{"formula": "MoPtZn", "sg": "P4mm", "xc": "HSE06", "density of states within about 0.2 eV of the Fermi level [states/eV per atom]": 0.397, "shear modulus (Hill average) [GPa]": 100.8, "Young's modulus (Hill average) [GPa]": 254.9, "elastic constant C11 [GPa]": 465.1, "elastic constant C12 [GPa]": 26.96, "elastic constant C13 [GPa]": 117.3}
{"formula": "Y2Co2Cu", "sg": "Immm", "case": "on the lattice of Y2Ir2Cu", "xc": "PBEsol", "density of states within about 0.2 eV of the Fermi level [states/eV per atom]": 0.910, "spin polarisation near the Fermi level [%]": -23.30, "largest spin moment on one atom [μB]": 0.329}
{"formula": "ScZrRuPt", "sg": "F-43m", "xc": "MS-B86bl", "density of states within about 0.2 eV of the Fermi level [states/eV per atom]": 0.717, "mean Fermi velocity [10⁵ m/s]": 4.462}
{"formula": "B19 MoRh", "sg": "Pmma", "xc": "HISS", "density of states within about 0.2 eV of the Fermi level [states/eV per atom]": 0.595, "mean Fermi velocity [10⁵ m/s]": 6.538}
{"formula": "Ag3PdNi", "sg": "P2/m", "case": "8 GPa", "xc": "HSE06", "density of states within about 0.2 eV of the Fermi level [states/eV per atom]": 0.240}
{"formula": "Sc2HfVO", "sg": "P4/mmm", "case": "with the lattice vectors of Sc2HfNbO", "xc": "r²SCAN+SOC", "density of states within about 0.2 eV of the Fermi level [states/eV per atom]": 0.750, "largest spin moment on one atom [μB]": 2.041, "largest orbital moment on one atom, in size [μB]": 0.097}
{"formula": "CuSbS", "sg": "Pmn2_1", "xc": "LDA", "density of states within about 0.2 eV of the Fermi level [states/eV per atom]": 0.335}
{"formula": "Ti2TaNbGe2", "sg": "P-4m2", "case": "on the lattice of Sc2TaNbGe2", "xc": "revTPSS", "density of states within about 0.2 eV of the Fermi level [states/eV per atom]": 0.683}